First-principles data

crystal & symmetry & case & method & remark & formation energy from the elements [eV/atom] \\
\hline
trigonal TiN2O6F2 & P-3m1, #164 & - & r²SCAN+D3(BJ) & - & -0.86 \\
monoclinic Y2TiMoCSi2 & Cm, #8 & Cm-type order, 33% pairs of dissimilar atoms & MACE-MPA-0 (machine-learned potential) & - & -0.63 \\
tetragonal Fe4CoPd3 & P4/mmm, #123 & - & MS1 & doubtful: it includes the strain energy of another functional's geometry & -0.16 \\
trigonal NbPt4Se8Te2 & P3m1, #156 & - & optPBE-vdW & - & -0.40 \\
monoclinic C5Br8F4N2O & C2/c, #15 & - & r²SCAN+rVV10 & - & -0.02 \\
monoclinic TiNbNiAl5 & P2, #3 & - & MS-PBEl & doubtful: it includes the strain energy of another functional's geometry & -0.34 \\
trigonal ordered Mg0.5Cd0.5BeS2 & P3m1, #156 & - & PBEsol & - & -0.93 \\
hexagonal BaCaAsH & P63mc, #186 & - & MACE-MPA-0 (machine-learned potential) & - & -0.94 \\
monoclinic Ca2CdO3 & C2/c, #15 & - & SevenNet-l3i5 (machine-learned potential) & - & -2.34 \\
monoclinic HfZr2PdNi3As4 & Pm, #6 & - & PBEsol & - & -0.84 \\
rhombohedral Y3P2 & R-3m, #166 & - & r2SCAN & - & -1.47 \\
tetragonal ordered HgS0.5Se0.5 & I41/amd, #141 & - & TM & doubtful: it includes the strain energy of another functional's geometry & -0.07 \\
orthorhombic Pb2CdSnS4 & Pmm2, #25 & - & r2SCAN & - & -0.59 \\
trigonal ordered ZrS1.5Se0.25Te0.25 & P3m1, #156 & - & rev-vdW-DF2 & - & -1.56 \\
trigonal Ge6SiC & P3m1, #156 & - & r2SCAN & - & 0.33 \\
tetragonal BaCu2P2 & P4/nmm, #129 & - & r2SCAN & - & -0.58 \\
hexagonal gallium iron oxide (FeGaO3) & P63/mmc, #194 & - & r2SCAN & - & -1.79 \\
tetragonal ordered ScAs0.125P0.375Sb0.5 & I4/mmm, #139 & - & PBEsol+SOC & - & -1.14 \\
rhombohedral Sc3C & R-3c, #167 & - & r²SCAN+rVV10 & doubtful: it includes the strain energy of another functional's geometry & -0.36 \\
cubic VIrCoSn & F-43m, #216 & - & RPA@PBEsol & doubtful: it includes the strain energy of another functional's geometry & -0.20 \\
tetragonal Mo2NiCo & P4/mmm, #123 & - & MACE-MPA-0 (machine-learned potential) & - & 0.04 \\
rhombohedral Ca3Ni7SiGe & R-3m, #166 & R-3m-type order, 0% pairs of dissimilar atoms & PET-OMat-S (machine-learned potential) & - & -0.37 \\
TaNbAs2 & P3m1 & - & PBEsol & - & 0.12 \\
orthorhombic C3H20N4S10 & Fmm2, #42 & - & r²SCAN+D3(BJ) & - & -0.22 \\